Relaxed structures from a DFT study of Cd on Zn's site at the threading edge (a-type) dislocation in ZnO (P63mc)

They can include metastable forms and reference structures, such as a clean host or a free molecule. Learned potentials proposed many of the starting structures, and made any amorphous part.

The defect in the dipole's cell (CdO340Zn339), relaxed in r2SCAN:
680
Lattice="27.3351 0 0 1.646 28.0585 -0.0001 0 0 10.4225" pbc="T T T"
Zn 16.341 0.218 0.001
Zn 19.718 0.193 0.001
Zn 6.098 0.669 0
Zn 15.463 20.265 0.005
Zn 23.934 20.254 0.001
Zn 12.393 20.423 0
Zn 9.24 20.521 0
Zn 19.676 25.502 0.013
Zn 16.27 25.623 0.002
Zn 23.085 25.582 0.002
Zn 9.429 25.971 -0.001
O 8.899 8.994 1.939
O 3.183 9.053 1.936
O 6.051 9.307 1.894
O 1.494 11.839 1.945
O 10.59 11.804 1.95
O 4.494 12.082 1.932
O 7.617 12.062 1.932
O 18.179 14.161 1.937
O 21.239 14.156 1.935
O 15.169 14.389 1.949
O 24.25 14.385 1.945
O 27.243 14.645 1.949
O 2.934 14.859 1.948
O 6.054 14.927 1.949
O 19.704 16.944 1.91
O 16.733 17.196 1.936
O 22.676 17.182 1.933
O 18.331 20.003 1.889
O 21.069 20.001 1.898
O 21.597 22.851 1.948
O 16.344 0.202 1.993
O 19.716 0.176 1.992
O 12.934 0.35 1.991
O 23.133 0.269 1.987
O 26.581 0.432 1.987
O 2.692 0.612 1.993
O 9.503 0.554 1.994
O 6.097 0.664 1.997
O 18.037 2.9 1.984
O 21.408 2.91 1.984
O 14.665 2.971 1.986
O 24.818 3.011 1.983
O 11.254 3.135 1.989
O 0.929 3.187 1.989
O 4.388 3.418 2.006
O 7.809 3.378 2.003
O 19.722 5.633 1.975
O 16.394 5.668 1.977
O 23.062 5.675 1.975
O 13.048 5.778 1.979
O 26.439 5.8 1.977
O 2.538 6.031 1.986
O 9.645 5.984 1.984
O 6.108 6.359 2.018
O 18.125 8.456 1.964
O 21.313 8.456 1.963
O 14.963 8.555 1.965
O 24.481 8.56 1.962
O 11.867 8.737 1.963
O 27.577 8.758 1.959
O 19.713 11.287 1.952
O 16.62 11.363 1.955
O 22.808 11.361 1.952
O 13.58 11.565 1.957
O 25.847 11.572 1.953
O 12.173 14.629 1.955
O 9.163 14.843 1.951
O 13.752 17.458 1.956
O 25.656 17.459 1.95
O 1.361 17.65 1.956
O 10.722 17.642 1.96
O 4.476 17.746 1.959
O 7.617 17.742 1.96
O 15.434 20.282 1.964
O 23.957 20.269 1.959
O 12.379 20.425 1.964
O 27.022 20.419 1.959
O 2.844 20.517 1.963
O 9.235 20.52 1.966
O 6.043 20.553 1.966
O 17.768 22.865 1.95
O 14.405 23.049 1.982
O 24.97 23.015 1.979
O 11.045 23.203 1.979
O 28.355 23.177 1.975
O 4.373 23.266 1.976
O 7.709 23.276 1.978
O 19.677 25.483 2.011
O 16.253 25.633 1.995
O 23.105 25.592 1.993
O 12.826 25.825 1.988
O 26.55 25.753 1.984
O 2.647 25.916 1.984
O 6.044 25.991 1.987
O 9.426 25.961 1.988
Zn 19.696 18.758 2.531
Cd 19.683 21.756 2.502
Zn 16.336 2.087 2.605
Zn 19.723 2.059 2.604
Zn 23.135 2.15 2.603
Zn 12.923 2.234 2.605
Zn 26.578 2.313 2.604
Zn 9.484 2.445 2.608
Zn 2.703 2.502 2.608
Zn 6.09 2.554 2.613
Zn 14.698 4.847 2.602
Zn 18.05 4.774 2.603
Zn 21.4 4.786 2.602
Zn 24.775 4.885 2.601
Zn 11.309 5.01 2.603
Zn 0.86 5.059 2.604
Zn 4.347 5.3 2.623
Zn 7.848 5.256 2.624
Zn 16.515 7.532 2.604
Zn 19.719 7.501 2.602
Zn 22.927 7.54 2.601
Zn 13.356 7.627 2.604
Zn 26.094 7.645 2.601
Zn 1.83 7.805 2.602
Zn 10.28 7.776 2.602
Zn 7.352 8.033 2.613
Zn 18.143 10.314 2.599
Zn 21.284 10.314 2.597
Zn 15.033 10.412 2.6
Zn 24.398 10.416 2.597
Zn 11.995 10.593 2.596
Zn 27.438 10.612 2.592
Zn 9.004 10.839 2.584
Zn 3.082 10.894 2.586
Zn 6.05 11.112 2.577
Zn 19.708 13.134 2.588
Zn 16.601 13.211 2.591
Zn 22.819 13.209 2.588
Zn 13.584 13.42 2.592
Zn 25.84 13.427 2.587
Zn 1.498 13.688 2.589
Zn 10.588 13.655 2.59
Zn 4.515 13.913 2.594
Zn 7.581 13.895 2.594
Zn 18.139 15.995 2.574
Zn 21.266 15.989 2.574
Zn 15.151 16.238 2.587
Zn 24.263 16.233 2.583
Zn 12.169 16.483 2.595
Zn 27.244 16.498 2.591
Zn 2.948 16.705 2.597
Zn 9.137 16.689 2.599
Zn 6.045 16.773 2.6
Zn 16.811 19.039 2.583
Zn 22.587 19.021 2.581
Zn 13.856 19.312 2.596
Zn 25.542 19.311 2.592
Zn 1.293 19.504 2.595
Zn 10.78 19.496 2.599
Zn 4.452 19.602 2.598
Zn 7.63 19.598 2.599
Zn 23.301 22.043 2.572
Zn 16.065 22.064 2.575
Zn 12.693 22.267 2.588
Zn 26.696 22.259 2.584
Zn 2.715 22.377 2.592
Zn 6.042 22.416 2.596
Zn 9.361 22.379 2.595
Zn 17.921 24.708 2.601
Zn 21.426 24.691 2.6
Zn 14.493 24.918 2.598
Zn 24.867 24.88 2.595
Zn 28.303 25.047 2.597
Zn 4.362 25.137 2.601
Zn 7.727 25.146 2.603
Zn 11.094 25.073 2.601
Zn 19.67 27.384 2.604
Zn 16.25 27.514 2.606
Zn 23.093 27.47 2.605
Zn 26.54 27.632 2.602
Zn 12.818 27.708 2.604
Zn 2.654 27.797 2.603
Zn 9.422 27.841 2.608
Zn 6.051 27.87 2.608
Zn 4.717 8.124 2.651
O 7.369 7.971 4.545
O 9.002 10.829 4.546
O 3.09 10.874 4.545
O 6.048 11.094 4.523
O 19.707 13.129 4.549
O 4.52 13.899 4.549
O 18.138 15.989 4.529
O 21.266 15.983 4.528
O 24.261 16.229 4.548
O 19.698 18.767 4.481
O 16.843 19.05 4.546
O 22.562 19.028 4.542
O 16.335 2.099 4.594
O 19.724 2.072 4.593
O 12.926 2.243 4.596
O 23.131 2.163 4.591
O 26.575 2.333 4.592
O 2.7 2.511 4.601
O 9.484 2.452 4.601
O 6.091 2.555 4.606
O 18.051 4.785 4.584
O 21.399 4.799 4.582
O 14.701 4.858 4.585
O 24.771 4.899 4.583
O 11.312 5.018 4.59
O 0.857 5.072 4.589
O 4.348 5.286 4.612
O 7.84 5.254 4.609
O 16.518 7.535 4.571
O 19.719 7.505 4.57
O 22.924 7.544 4.568
O 13.361 7.627 4.569
O 26.091 7.645 4.565
O 1.828 7.797 4.56
O 10.288 7.765 4.562
O 4.711 7.995 4.558
O 18.141 10.311 4.563
O 21.285 10.311 4.561
O 15.03 10.405 4.564
O 24.401 10.41 4.561
O 11.992 10.582 4.563
O 27.443 10.602 4.558
O 16.594 13.204 4.553
O 22.825 13.202 4.55
O 13.576 13.41 4.56
O 25.849 13.417 4.555
O 10.579 13.645 4.558
O 1.509 13.675 4.554
O 7.575 13.882 4.55
O 15.154 16.235 4.553
O 12.168 16.474 4.565
O 27.247 16.489 4.56
O 2.952 16.696 4.561
O 9.133 16.681 4.564
O 6.044 16.766 4.562
O 13.877 19.305 4.569
O 25.524 19.305 4.564
O 1.285 19.499 4.569
O 10.789 19.49 4.574
O 4.45 19.599 4.571
O 7.632 19.595 4.573
O 23.255 22.049 4.601
O 16.107 22.069 4.602
O 12.705 22.271 4.588
O 26.683 22.266 4.584
O 2.711 22.384 4.582
O 6.042 22.423 4.582
O 9.365 22.384 4.584
O 17.951 24.673 4.611
O 21.393 24.652 4.611
O 14.503 24.925 4.595
O 24.856 24.891 4.593
O 11.098 25.084 4.592
O 28.298 25.064 4.589
O 4.36 25.152 4.589
O 7.728 25.159 4.591
O 19.669 27.394 4.601
O 16.257 27.51 4.602
O 23.084 27.467 4.6
O 12.822 27.719 4.598
O 26.536 27.651 4.593
O 2.651 27.815 4.594
O 6.05 27.884 4.597
O 9.423 27.853 4.598
O 19.673 21.712 4.808
Zn 6.088 6.394 5.136
Zn 16.344 0.218 5.214
Zn 19.715 0.192 5.213
Zn 23.125 0.28 5.209
Zn 12.939 0.358 5.21
Zn 26.578 0.452 5.208
Zn 2.691 0.624 5.21
Zn 9.505 0.564 5.21
Zn 6.098 0.669 5.212
Zn 18.036 2.914 5.209
Zn 21.407 2.927 5.206
Zn 14.664 2.986 5.207
Zn 24.814 3.028 5.203
Zn 11.254 3.147 5.205
Zn 0.929 3.204 5.204
Zn 4.39 3.412 5.208
Zn 7.807 3.381 5.206
Zn 19.722 5.641 5.201
Zn 16.392 5.675 5.199
Zn 23.063 5.683 5.196
Zn 13.041 5.784 5.19
Zn 26.445 5.807 5.186
Zn 2.555 6.041 5.17
Zn 9.626 5.99 5.173
Zn 18.126 8.455 5.202
Zn 21.312 8.455 5.201
Zn 14.965 8.55 5.202
Zn 24.48 8.554 5.198
Zn 11.872 8.727 5.201
Zn 27.574 8.749 5.198
Zn 3.193 9.039 5.192
Zn 8.902 8.986 5.19
Zn 6.054 9.288 5.162
Zn 19.713 11.283 5.2
Zn 16.617 11.358 5.201
Zn 22.811 11.355 5.199
Zn 13.577 11.556 5.199
Zn 25.851 11.563 5.196
Zn 1.5 11.827 5.192
Zn 10.587 11.793 5.195
Zn 7.612 12.049 5.189
Zn 4.498 12.069 5.19
Zn 18.176 14.157 5.193
Zn 21.243 14.152 5.192
Zn 15.163 14.383 5.194
Zn 24.257 14.378 5.19
Zn 12.165 14.618 5.198
Zn 27.252 14.634 5.194
Zn 9.155 14.833 5.2
Zn 2.94 14.85 5.198
Zn 6.053 14.92 5.2
Zn 19.704 16.955 5.156
Zn 16.742 17.2 5.182
Zn 22.671 17.181 5.181
Zn 13.754 17.449 5.203
Zn 25.655 17.45 5.198
Zn 1.361 17.643 5.205
Zn 10.72 17.634 5.208
Zn 4.476 17.743 5.207
Zn 7.615 17.738 5.208
Zn 18.385 19.996 5.248
Zn 15.462 20.273 5.203
Zn 23.933 20.26 5.2
Zn 12.394 20.421 5.213
Zn 27.008 20.418 5.208
Zn 2.838 20.52 5.209
Zn 9.241 20.521 5.212
Zn 6.042 20.556 5.21
Zn 14.439 23.049 5.212
Zn 24.935 23.018 5.21
Zn 11.058 23.209 5.21
Zn 28.341 23.188 5.207
Zn 4.368 23.277 5.208
Zn 7.712 23.285 5.209
Zn 19.676 25.501 5.212
Zn 16.272 25.618 5.212
Zn 23.082 25.576 5.211
Zn 12.834 25.833 5.211
Zn 26.54 25.767 5.209
Zn 2.643 25.932 5.209
Zn 6.043 26.003 5.21
Zn 9.43 25.971 5.211
Zn 21.024 19.962 5.259
Zn 17.896 22.805 5.277
Zn 21.461 22.784 5.276
O 3.183 9.054 7.148
O 6.051 9.308 7.105
O 4.494 12.082 7.144
O 7.617 12.063 7.143
O 18.18 14.165 7.149
O 21.237 14.16 7.147
O 19.705 16.954 7.104
O 16.745 17.208 7.144
O 22.665 17.192 7.141
O 16.343 0.204 7.204
O 19.717 0.177 7.203
O 12.94 0.341 7.203
O 23.126 0.259 7.199
O 26.578 0.428 7.198
O 2.691 0.61 7.205
O 9.506 0.55 7.206
O 6.098 0.662 7.209
O 18.037 2.899 7.196
O 21.408 2.91 7.194
O 14.664 2.971 7.197
O 24.815 3.007 7.195
O 11.256 3.131 7.201
O 0.928 3.185 7.2
O 4.388 3.417 7.217
O 7.81 3.376 7.214
O 19.723 5.633 7.187
O 16.394 5.668 7.188
O 23.062 5.675 7.186
O 13.048 5.778 7.19
O 26.438 5.799 7.188
O 2.537 6.031 7.197
O 9.646 5.983 7.196
O 6.109 6.358 7.229
O 18.125 8.457 7.176
O 21.313 8.457 7.174
O 14.963 8.556 7.176
O 24.481 8.561 7.173
O 11.867 8.738 7.174
O 27.576 8.758 7.17
O 8.899 8.993 7.151
O 19.713 11.288 7.163
O 16.621 11.365 7.166
O 22.807 11.363 7.163
O 13.581 11.567 7.169
O 25.846 11.574 7.164
O 1.494 11.84 7.157
O 10.591 11.805 7.161
O 15.172 14.395 7.161
O 24.247 14.39 7.156
O 12.175 14.631 7.166
O 27.241 14.647 7.161
O 9.164 14.844 7.162
O 2.933 14.86 7.16
O 6.054 14.928 7.161
O 13.759 17.462 7.169
O 25.65 17.462 7.164
O 10.725 17.643 7.172
O 1.357 17.651 7.168
O 4.475 17.746 7.17
O 7.618 17.743 7.172
O 18.369 20.075 7.173
O 21.037 20.065 7.174
O 15.453 20.281 7.161
O 23.94 20.267 7.158
O 12.39 20.424 7.177
O 27.011 20.418 7.171
O 2.84 20.517 7.175
O 9.24 20.519 7.178
O 6.043 20.552 7.178
O 14.438 23.039 7.196
O 24.936 23.004 7.193
O 11.056 23.199 7.191
O 28.344 23.173 7.188
O 4.37 23.265 7.188
O 7.711 23.274 7.19
O 19.677 25.503 7.206
O 16.275 25.608 7.205
O 23.081 25.564 7.203
O 26.54 25.745 7.196
O 12.836 25.817 7.201
O 2.644 25.913 7.196
O 6.044 25.99 7.198
O 9.43 25.958 7.2
O 17.908 22.803 7.255
O 21.45 22.786 7.256
Zn 19.699 18.754 7.749
Zn 19.684 21.658 7.735
Zn 16.334 2.087 7.816
Zn 19.725 2.059 7.816
Zn 23.133 2.142 7.814
Zn 12.925 2.228 7.815
Zn 26.577 2.31 7.815
Zn 9.485 2.442 7.819
Zn 2.702 2.5 7.819
Zn 6.091 2.553 7.824
Zn 14.698 4.846 7.814
Zn 18.051 4.773 7.814
Zn 21.401 4.785 7.813
Zn 24.774 4.883 7.812
Zn 11.31 5.008 7.814
Zn 0.859 5.058 7.815
Zn 4.347 5.3 7.835
Zn 7.848 5.255 7.835
Zn 16.515 7.532 7.815
Zn 19.719 7.501 7.813
Zn 22.927 7.54 7.813
Zn 13.356 7.628 7.815
Zn 26.093 7.644 7.812
Zn 1.829 7.805 7.813
Zn 10.281 7.775 7.813
Zn 7.351 8.033 7.824
Zn 18.143 10.314 7.81
Zn 21.284 10.315 7.808
Zn 15.034 10.413 7.811
Zn 24.397 10.417 7.808
Zn 11.996 10.594 7.807
Zn 27.437 10.613 7.803
Zn 9.005 10.839 7.795
Zn 3.082 10.895 7.797
Zn 6.05 11.112 7.788
Zn 19.708 13.135 7.799
Zn 16.602 13.214 7.801
Zn 22.817 13.211 7.798
Zn 13.588 13.423 7.802
Zn 25.837 13.43 7.798
Zn 1.496 13.689 7.8
Zn 10.59 13.657 7.802
Zn 4.514 13.914 7.805
Zn 7.582 13.896 7.805
Zn 18.146 16 7.785
Zn 21.259 15.993 7.784
Zn 15.162 16.246 7.798
Zn 24.253 16.24 7.794
Zn 12.175 16.486 7.806
Zn 27.239 16.501 7.802
Zn 2.946 16.707 7.809
Zn 9.139 16.691 7.811
Zn 6.045 16.774 7.811
Zn 16.832 19.05 7.788
Zn 22.569 19.029 7.787
Zn 13.874 19.318 7.809
Zn 25.526 19.317 7.804
Zn 1.285 19.506 7.806
Zn 10.788 19.498 7.81
Zn 4.45 19.603 7.809
Zn 7.632 19.599 7.81
Zn 23.25 22.029 7.773
Zn 16.114 22.052 7.776
Zn 12.712 22.268 7.796
Zn 26.677 22.26 7.792
Zn 2.709 22.377 7.802
Zn 6.042 22.416 7.807
Zn 9.367 22.379 7.806
Zn 17.956 24.688 7.812
Zn 21.389 24.671 7.812
Zn 14.506 24.91 7.81
Zn 24.854 24.872 7.808
Zn 28.298 25.044 7.808
Zn 4.36 25.136 7.812
Zn 7.728 25.145 7.814
Zn 11.099 25.07 7.812
Zn 19.669 27.389 7.819
Zn 16.256 27.497 7.814
Zn 23.086 27.451 7.813
Zn 26.537 27.626 7.812
Zn 12.822 27.703 7.815
Zn 2.653 27.795 7.814
Zn 9.423 27.839 7.819
Zn 6.051 27.869 7.819
Zn 4.716 8.125 7.863
O 6.048 11.094 9.734
O 18.137 15.984 9.74
O 21.267 15.978 9.738
O 19.7 18.732 9.688
O 16.825 19.038 9.744
O 22.582 19.016 9.742
O 16.334 2.101 9.806
O 19.724 2.074 9.804
O 12.925 2.245 9.806
O 23.132 2.164 9.801
O 26.576 2.334 9.803
O 2.7 2.511 9.812
O 9.484 2.453 9.812
O 6.091 2.555 9.817
O 18.051 4.785 9.795
O 21.399 4.799 9.794
O 14.701 4.858 9.796
O 24.771 4.9 9.794
O 11.312 5.019 9.8
O 0.857 5.072 9.8
O 4.348 5.286 9.823
O 7.84 5.254 9.82
O 16.517 7.535 9.782
O 19.719 7.505 9.781
O 22.925 7.544 9.779
O 13.36 7.626 9.78
O 26.092 7.645 9.776
O 1.828 7.797 9.771
O 10.288 7.766 9.773
O 4.711 7.995 9.769
O 7.369 7.971 9.756
O 18.141 10.31 9.774
O 21.285 10.31 9.772
O 15.029 10.404 9.775
O 24.402 10.409 9.771
O 11.992 10.582 9.774
O 27.443 10.602 9.769
O 9.002 10.829 9.757
O 3.09 10.874 9.756
O 19.707 13.127 9.76
O 16.592 13.202 9.763
O 22.827 13.199 9.76
O 13.575 13.409 9.77
O 25.85 13.416 9.765
O 10.579 13.645 9.769
O 1.51 13.674 9.765
O 4.521 13.899 9.76
O 7.575 13.882 9.761
O 15.155 16.232 9.763
O 24.261 16.226 9.759
O 12.167 16.474 9.776
O 27.248 16.488 9.77
O 2.952 16.696 9.772
O 9.133 16.681 9.775
O 6.044 16.765 9.773
O 13.874 19.305 9.782
O 25.527 19.306 9.777
O 1.286 19.499 9.779
O 10.787 19.49 9.784
O 4.45 19.599 9.782
O 7.632 19.595 9.783
O 23.28 22.037 9.79
O 16.083 22.057 9.792
O 12.7 22.271 9.795
O 26.688 22.267 9.791
O 2.712 22.384 9.791
O 6.042 22.423 9.793
O 9.363 22.384 9.794
O 17.951 24.696 9.818
O 21.393 24.675 9.818
O 14.503 24.926 9.807
O 24.856 24.892 9.804
O 11.097 25.085 9.802
O 28.299 25.065 9.799
O 4.36 25.152 9.8
O 7.728 25.159 9.801
O 19.669 27.396 9.818
O 16.255 27.514 9.81
O 23.086 27.47 9.807
O 12.821 27.72 9.808
O 26.537 27.652 9.803
O 2.651 27.815 9.805
O 6.05 27.884 9.808
O 9.422 27.853 9.809
O 19.673 21.697 9.851
Zn 6.088 6.394 10.346
Zn 23.126 0.282 10.418
Zn 12.938 0.359 10.42
Zn 26.578 0.452 10.419
Zn 2.691 0.624 10.421
Zn 9.505 0.565 10.421
Zn 18.036 2.914 10.419
Zn 21.408 2.927 10.417
Zn 14.663 2.986 10.418
Zn 24.815 3.028 10.414
Zn 11.254 3.148 10.415
Zn 0.929 3.204 10.415
Zn 4.39 3.412 10.419
Zn 7.807 3.381 10.417
Zn 19.722 5.641 10.411
Zn 16.392 5.675 10.41
Zn 23.064 5.683 10.407
Zn 13.041 5.783 10.402
Zn 26.445 5.807 10.397
Zn 2.555 6.041 10.381
Zn 9.626 5.991 10.384
Zn 14.965 8.55 10.413
Zn 18.126 8.454 10.413
Zn 21.312 8.454 10.412
Zn 24.48 8.554 10.41
Zn 11.872 8.727 10.412
Zn 27.574 8.749 10.409
Zn 3.193 9.039 10.403
Zn 8.902 8.986 10.4
Zn 6.055 9.288 10.373
Zn 19.713 11.281 10.412
Zn 16.616 11.356 10.413
Zn 22.812 11.354 10.41
Zn 13.577 11.555 10.41
Zn 25.851 11.563 10.406
Zn 1.5 11.826 10.403
Zn 10.587 11.793 10.406
Zn 7.612 12.049 10.4
Zn 4.498 12.069 10.401
Zn 21.244 14.147 10.403
Zn 18.174 14.153 10.404
Zn 15.162 14.382 10.404
Zn 24.258 14.377 10.401
Zn 12.165 14.618 10.409
Zn 27.252 14.634 10.405
Zn 9.155 14.833 10.411
Zn 2.94 14.85 10.409
Zn 6.053 14.92 10.411
Zn 19.704 16.936 10.388
Zn 16.743 17.196 10.397
Zn 22.671 17.176 10.396
Zn 13.754 17.448 10.411
Zn 25.655 17.45 10.407
Zn 1.361 17.644 10.415
Zn 10.721 17.634 10.419
Zn 4.476 17.743 10.417
Zn 7.615 17.739 10.419
Zn 18.385 19.989 10.394
Zn 21.026 19.953 10.411
Zn 27.01 20.419 10.418
Zn 2.838 20.521 10.419
Zn 6.042 20.557 10.421
Zn 17.866 22.807 10.398
Zn 21.492 22.786 10.397
Zn 14.433 23.048 10.419
Zn 24.941 23.017 10.417
Zn 11.056 23.21 10.419
Zn 28.343 23.189 10.417
Zn 4.369 23.278 10.419
Zn 7.711 23.285 10.42
Zn 12.834 25.834 10.421
Zn 26.541 25.768 10.419
Zn 2.643 25.932 10.42
Zn 6.043 26.003 10.421
